* Ta2Co (Fm-3m, no. 225): revTPSS (remark: doubtful: it includes the strain energy of another functional's geometry) ΔHf 0.36 eV atom⁻¹
* GeBiSbTe4, 2D slab: rev-vdW-DF2 ΔHf -0.09 eV atom⁻¹
* Mg2ZnCuO4 (P-6m2), 1 + 1 superlattice: SevenNet-0 (machine-learned potential) ΔHf -1.81 eV atom⁻¹
* NiBr2, sheet: SevenNet-l3i5+D3(BJ) (machine-learned potential) ΔHf -0.50 eV atom⁻¹
* Y3Ge2F (P-4m2, no. 115): DFT-PBE ΔHf -1.33 eV atom⁻¹
* Cd2SSe (P6_3mc, no. 186): r²SCAN+rVV10 (remark: doubtful: it includes the strain energy of another functional's geometry) ΔHf -0.75 eV atom⁻¹
* Ni2Mn2SeSTe2 (P3m1, no. 156), (2,2) superlattice: DFT-PBE (remark: doubtful) ΔHf -0.21 eV atom⁻¹
* Ge4SSe2Te (Pm, no. 6): DFT (LDA) ΔHf -0.20 eV atom⁻¹
* HfCl4 (P2/c, no. 13): r²SCAN+D3(BJ) ΔHf -2.16 eV atom⁻¹; vs experiment: formation enthalpy = -237 kcal/mol (298 K)
* CdCl2, 2D slab: PBE+D3(BJ) ΔHf -1.13 eV atom⁻¹
* ZnMgCd2Te4 (I-4, no. 82), (1,1) superlattice: DFT-PBEsol ΔHf -0.49 eV atom⁻¹
* Ca4AsPO (I4mm), 3 + 3 superlattice: PW91 (remark: doubtful: it includes the strain energy of another functional's geometry) ΔHf -1.83 eV atom⁻¹
* Y2Ir2MgAl (Pmma), 1 + 1 superlattice: DFT-PBEsol ΔHf -0.64 eV atom⁻¹
* MoTiSSe2Te (Pm, no. 6), (2,2) superlattice: r²SCAN+D3(BJ) ΔHf -0.89 eV atom⁻¹
* Zn2HgCdTe4 (P3m1, no. 156), (1,1) superlattice: DFT-PBEsol ΔHf -0.29 eV atom⁻¹
* Cd2SrAs2 (P-3m1, no. 164): DFT (LDA) (remark: doubtful: it includes the strain energy of another functional's geometry) ΔHf -0.66 eV atom⁻¹
* Zn4SSe2Te (I-42m, no. 121): MACE-MPA-0 (machine-learned potential) ΔHf -0.67 eV atom⁻¹
* WFe (P4/nmm, no. 129), (2,2) superlattice: DFT-PBEsol (remark: not the ground state) ΔHf 0.12 eV atom⁻¹
* Lu2PBi (R-3m, no. 166): PET-OMat-S (machine-learned potential) ΔHf -1.11 eV atom⁻¹
* AlInPBr (Pm), 4 + 4 superlattice: revTPSS (remark: doubtful: it includes the strain energy of another functional's geometry) ΔHf -0.23 eV atom⁻¹
* TaAs2 (C2/m, no. 12): DFT (LDA) (remark: doubtful: it includes the strain energy of another functional's geometry) ΔHf -0.51 eV atom⁻¹
* CoCu (P4/mmm), 3 + 3 superlattice: PET-OMat-S (machine-learned potential) ΔHf 0.06 eV atom⁻¹
* TiHfSi2C4 (P3m1, no. 156), (2,2) superlattice: DFT-PBEsol ΔHf -0.02 eV atom⁻¹
* LuYO3 (P-3m1, no. 164), (2,2) superlattice: MACE-MPA-0 (machine-learned potential) ΔHf -3.70 eV atom⁻¹
* TaS2, 2D slab: PBE+D3(BJ) ΔHf -1.08 eV atom⁻¹
* RuNiSi4 (P4/mmm, no. 123), (1,1) superlattice: DFT-PBE (remark: doubtful: it includes the strain energy of another functional's geometry) ΔHf -0.33 eV atom⁻¹
* K4Cl2IBr (P2/m), 1 + 1 superlattice: MACE-MPA-0 (machine-learned potential) ΔHf -1.89 eV atom⁻¹
* W2VNbGe4Si4 (Pmmm, no. 47), (1,1) superlattice: DFT-PBEsol (remark: doubtful: it includes the strain energy of another functional's geometry) ΔHf -0.31 eV atom⁻¹
* ScLiSeS (P-6m2, no. 187), (1,1) superlattice: PET-MAD-S 1.6 (machine-learned potential) ΔHf -1.76 eV atom⁻¹
* Nb2TiHfN4 (P2/m, no. 10): DFT-PBEsol ΔHf -1.60 eV atom⁻¹
* NiPtPdTiSi4 (Pm, no. 6), (1,1) superlattice: DFT-PBE ΔHf -0.49 eV atom⁻¹
* Al3AsSb2 (P3m1, no. 156): revPBE+D3(BJ) (remark: doubtful: it includes the strain energy of another functional's geometry) ΔHf -0.08 eV atom⁻¹